[r2SCAN+rVV10] a single Cu adatom on Mo(110) under 1.5% of biaxial tension: nearest-neighbor Mo distance at the saddle point of the minimum-barrier hop = 2.48 angstrom, adatom height at the transition state of the easiest hop, relative to the clean surface's outermost atom = 1.99 angstrom, Bader charge at the saddle point of the lowest-barrier hop = -0.25 e, absolute Hirshfeld spin moment of the adatom at the saddle point of the easiest hop = 0.00 μB